GGA-PBEsol predicts that NbO-type tungsten mononitride has a density of states N(E) averaged over approximately EF ± 0.4 eV of 0.279 states/eV per atom.

rSCAN predicts that MgAuP in P3m1 has a density of states N(E) averaged over approximately EF ± 0.4 eV of 0.187 states/eV per atom.

r²SCAN+rVV10 gives FeCu2Al4 in I4/mmm a density of states N(E) averaged over approximately EF ± 0.4 eV of 0.454 states/eV per atom.

r2SCAN meta-GGA gives YTi3O6 in R3 a density of states N(E) averaged over approximately EF ± 0.4 eV of 0.571 states/eV per atom, a polycrystalline shear modulus in the Voigt-Reuss-Hill approximation of 69.32 GPa, an E_Hill of 186.4 GPa, a highest phonon frequency at q = 0 for the cell used in the calculation of 568.0 1/cm, a mixing energy relative to Ti2O3 and Y2O3 in the R-3c structure of 83.28 meV/atom and a Hill-averaged Poisson ratio of 0.344.

HSE12 gives Ge3Si4C3 in Cm a density of states N(E) averaged over approximately EF ± 0.4 eV of 0.070 states/eV per atom.

HSEsol gives the Mg_In defect in Yb2Pd2In in P4/mbm (1/6 substitution) (remark: doubtful) a density of states N(E) averaged over approximately EF ± 0.4 eV of 0.375 states/eV per atom.

r2SCAN meta-GGA gives the v_Sr[0] defect (12-fold site) in Sr4Nb3O10 in I4/mmm (calculated in a cell of 34 atoms) a density of states N(E) averaged over approximately EF ± 0.4 eV of 0.213 states/eV per atom.

GGA-PBEsol predicts that the Hf_Sc defect in MgLaSc2Pd4 in R-3m (1/8 substitution) has a density of states N(E) averaged over approximately EF ± 0.4 eV of 0.647 states/eV per atom.

DFT-LDA gives the Ge_i[0] defect in Sn7Ge4Si in P3m1 (calculated in a cell of 36 atoms) a density of states N(E) averaged over approximately EF ± 0.4 eV of 0.248 states/eV per atom.

HSE06 hybrid DFT predicts that SrZn2Al6 in P4/mmm has a density of states N(E) averaged over approximately EF ± 0.4 eV of 0.350 states/eV per atom.

r2SCAN meta-GGA gives a neutral Sn vacancy (next to 2 Sb, 2 Se and 2 Te) in Sn4Sb2TeSe in Fmm2 (32-atom cell) a density of states N(E) averaged over approximately EF ± 0.4 eV of 0.409 states/eV per atom.

AM05 gives tetragonal SrCuO2 a density of states N(E) averaged over approximately EF ± 0.4 eV of 0.261 states/eV per atom.

DFT-LDA gives the As_Mn[0] defect in RbMnAs in P4/nmm (calculated in a cell of 24 atoms) a density of states N(E) averaged over approximately EF ± 0.4 eV of 0.440 states/eV per atom, a spin polarisation near the Fermi level of -13.03 %, a total spin magnetic moment of the cell of 5.207 μB and a largest on-site spin moment of 3.804 μB.

GGA-PBEsol predicts that the Pt_Mg[0] defect in MgScPtCu in F-43m (calculated in a cell of 32 atoms) has a density of states N(E) averaged over approximately EF ± 0.4 eV of 0.553 states/eV per atom.

HSE06 hybrid DFT predicts that a neutral Pt vacancy (site 1 of 2) in Pt2Ni2Cu2Al9 in P3m1 (45-atom cell) has a density of states N(E) averaged over approximately EF ± 0.4 eV of 0.160 states/eV per atom.

r2SCAN meta-GGA gives the Ni_Ti defect in L12 titanium trialuminide (Ni doping level: 11.1%) a density of states N(E) averaged over approximately EF ± 0.4 eV of 0.445 states/eV per atom.

HSE06 hybrid DFT predicts that the Pd_Ni defect in SrNi2Al9 in P6/mmm (1/12 substitution) has a density of states N(E) averaged over approximately EF ± 0.4 eV of 0.291 states/eV per atom.

HSE06+D3(BJ) gives Te substituting for Se (site 1 of 2) in Pd3Se4 in R-3m (1 in 16) a density of states N(E) averaged over approximately EF ± 0.4 eV of 0.300 states/eV per atom.

r2SCAN meta-GGA predicts that the Sc_Bi[0] defect in Rb2Sc2Bi2Se in I4/mmm (calculated in a cell of 35 atoms) (remark: doubtful: the average over energy may be far from the value at the Fermi level itself, and can even change the other way) has a density of states N(E) averaged over approximately EF ± 0.4 eV of 0.315 states/eV per atom.

r²SCAN+SOC gives the v_C[0] defect in WMoC in P-3m1 (calculated in a cell of 24 atoms) a density of states N(E) averaged over approximately EF ± 0.4 eV of 0.455 states/eV per atom.

DFT-LDA predicts that Bi substituting for Sb in Au2In2SnSb in P-4m2 (1 in 4) has a density of states N(E) averaged over approximately EF ± 0.4 eV of 0.413 states/eV per atom.

HSE06 hybrid DFT predicts that Ca2LaYAl4Si4 in C2/m has a density of states N(E) averaged over approximately EF ± 0.4 eV of 0.329 states/eV per atom, a polycrystalline shear modulus in the Voigt-Reuss-Hill approximation of 51.28 GPa, an E_Hill of 123.3 GPa, a highest phonon frequency at q = 0 for the cell used in the calculation of 467.9 1/cm, a mixing energy relative to CaLaAl2Si2 and CaYAl2Si2 in the P-3m1 structure of 4.915 meV/atom and a Hill-averaged Poisson ratio of 0.202.

r2SCAN meta-GGA gives Ni2InBi3 in P42/mcm a density of states N(E) averaged over approximately EF ± 0.4 eV of 0.518 states/eV per atom.

TM gives PrNi4Cd in F-43m a density of states N(E) averaged over approximately EF ± 0.4 eV of 1.227 states/eV per atom, a spin polarisation near the Fermi level of 59.49 % and a largest on-site spin moment of 1.787 μB.